Computed values

compound, symmetry, system, method, remark, result
adsorbate-free Ru (0001) facet, -, "C atom (in C13H17HfO; bonded to H, 2 C and Hf; one of 6 alike) of reacted Hf(MeCp)2Me(OMe) (split into C13H17HfO (on Ru) and CH3 (on Ru)), adsorption density 0.63 nm⁻²", PBEsol ΔSCF on r2SCAN+rVV10 geometries, "not checked against measurements; other products may be lower; a charge-transfer final state, so the main line may lie higher", "core-level C 1s binding-energy shift (relative to C bonded to H, 2 C and Hf in gaseous Hf(MeCp)2Me(OMe), a weighted mean over 8 such atoms, after adding the adsorbate-free surface's work function) -0.06 eV"
InGaZnO₄ with an amorphous structure, -, "O atom (bonded to 2 In and 1 Zn; 3.73 Å from the defect) at an O vacancy holding one H (charge -1; as H on metal; the missing O was bonded to 3 In and 1 Zn; nearest metals In at 2.1 Å, In at 2.1 Å, In at 2.4 Å, Zn at 2.4 Å and Zn at 3.0 Å)", r²SCAN, "such values missed their lab check; a learned potential made the glass; it may ionize in a larger cell; metals trap two of the electrons, and in HSE06 such forms are almost never as stable as charge +1", NQCC C_Q for ¹⁷O 4.85 MHz; quadrupole asymmetry parameter η 0.59
cubic boron nitride, -, "substitutional S impurity at the N site complexed with a H interstitial, charge +1, spin 1/2, about Cs symmetry, nucleus: N with 1 H at 1.03 Å and 3 B at 1.53 to 1.54 Å, 2.37 Å from the atom with the most spin", DD-PBE0 on HSE06 geometries, this charge is never the stable one, ¹⁴N isotropic hyperfine coupling constant 51.7 MHz; axial part b of the ¹⁴N hyperfine interaction (A∥ = a_iso + 2b) 10.8 MHz; quadrupolar coupling constant CQ for nitrogen-14 0.30 MHz; ∫(ρ↑ − ρ↓) dV over the atom's Voronoi cell 0.158 electrons
"shorted PbZr₀.₅Ti₀.₅O₃-based FeCAP (P4mm phase, (001) orientation) with Au(001) electrodes", -, "16 cation planes thick, ending in (Zr,Ti)O2 below and PbO above, ordered alloy, fcc Au strained to fit the film, abrupt single-domain model, polarized away from the top interface", r2SCAN+rVV10, not checked against measurements, fraction of the bulk out-of-plane polarization retained at the center of the film 83 %
reaction MoCp(CO)2(NO)* → MoCp(CO)(NO)* + CO* on Mo(110) precovered with 4.6 NH per nm², -, A = 1.75 nm², rev-vdW-DF2, -, Mo-C bond length in the transition state (breaking bond) 2.68 Å; TS imaginary mode frequency with a frozen slab (absolute value) 136 cm⁻¹; Bader charge on the adsorbate in the transition state (net) -2.94 e; ΔZPE‡ (forward) -0.03 eV
Si dangling bond (backed by three Si) with added O near the nitrided SiO₂/Si(001) interface, -, 1.4 Å on the silicon side of interface no. 1, r²SCAN, "one site in one model; the site was built around H, so may be tight; a lower structure may be missing; the passivant also bonds to other atoms; not checked against measurements", "defect passivation energy with chemical potentials set by O₂ molecules (Fermi energy at Si midgap, negative if exothermic) -3.18 eV; ΔEr of passivation by H₂O releasing H₂ (ΔEr < 0 exothermic), EF = midgap of Si -0.70 eV"
GaN with SiO₂ films on its polar faces, -, N atom (bonded to 1 Ge at 1.87 Å and 3 Ga at 1.97 to 2.02 Å; bonded to the added Ge; 1.4 Å into the GaN from the interface at the Ga face (0001) of GaN) at a Ga dangling bond (backed by three N) with Ge in place of the Ga (charge +1; spin moment 1 μB; 0.7 Å into the GaN from the interface at the Ga face (0001) of GaN) in a stack, r2SCAN ΔSCF on HSE06 geometries, atoms' shifts narrowly missed their lab check; one small model of the interface; the mean of any spin-split line, ΔEB(N 1s) with respect to the mean EB inside the GaN without the defect 0.60 eV
HfSiO4, I41/amd, "Co on Hf's site, charge +1, spin 3, about C1 symmetry, nucleus: O with 1 Si at 1.67 Å and 1 Hf at 2.15 Å, 2.86 Å from the atom with the most spin", DD-PBE0 on HSE06 geometries, "a lower, rearranged state exists; the ground state is unsure", isotropic ¹⁷O hyperfine constant A_iso -8.34 MHz; ¹⁷O dipolar hyperfine coupling T (A∥ = a_iso + 2T) -19.7 MHz; eQV_zz/h at the ¹⁷O nucleus -12.7 MHz; ∫(ρ↑ − ρ↓) dV over the atom's Voronoi cell 0.749 electrons